Calculated properties

Sn₂GeSi₃N₈ (Pm, #6); GGA-PBEsol (remark: doubtful); hole effective mass mh* harmonically averaged over directions 1.665 m₀
ZnSiO₃ (Cm, #8), -1% uniaxial strain along [001]; PBE+D3 (remark: doubtful); hole effective mass mh* harmonically averaged over directions 1.426 m₀
MgZnO₂ (Cm, #8), +1% biaxial strain in the (010) plane; GGA-PBEsol (remark: doubtful); hole effective mass mh* harmonically averaged over directions 0.913 m₀
AuCu₂I₃ (P3m1, #156), -1.2% uniaxial strain along [11-20]; GGA-PBEsol; hole effective mass mh* harmonically averaged over directions 0.313 m₀; energy relative to the unstrained structure 0.440 meV per atom; σ (uniaxial, tension positive) -0.391 GPa
CdZnSn₂O₆ (R3, #146), +1% biaxial strain in the (0001) plane; GGA-PBEsol (remark: doubtful); hole effective mass mh* harmonically averaged over directions 2.817 m₀
PbZnO₂ (P4/nmm, #129), +3% biaxial strain in the (001) plane; r²SCAN (remark: doubtful); hole effective mass mh* harmonically averaged over directions 0.770 m₀
TaNb₂VO₁₀ (Pm, #6), +1.5% uniaxial strain along [100]; PBE+D3(BJ) (remark: doubtful); hole effective mass mh* harmonically averaged over directions 2.094 m₀
In₃GaSe₄ (Cm, #8); r2SCAN+D3(BJ)-ATM; hole effective mass mh* harmonically averaged over directions 0.247 m₀